- Si vacancy with added 3 H near the interface of SiO2 on 4H-SiC(11-20), 2.3 Å into the 4H-SiC from interface 1: HISS (remark: one site in one model; the same calculation in HSE06 missed its lab check) defect level (0/-1) above EV of 4H-SiC 1.93 eV